Computed values

r²SCAN run on amorphous InGaZnO4, 96 O atoms, defect-free, quenched sample 5 (remark: not checked against measurements; a learned potential made the glass) finished: average initial-state O 1s binding energy shift of the 3 atoms coordinated by 1 In, 2 Ga and 1 Zn relative to the overall O average = 0.24 eV, average initial-state O 1s binding energy shift of the 14 atoms coordinated by 1 In, 1 Ga and 1 Zn relative to the overall O average = -0.24 eV, average initial-state O 1s binding energy shift of the 7 atoms coordinated by 1 In, 1 Ga and 2 Zn relative to the overall O average = 0.05 eV, initial-state ΔBE(O 1s), avg. of the 7 atoms bonded to 1 In + 3 Zn vs. avg. of all O = -0.13 eV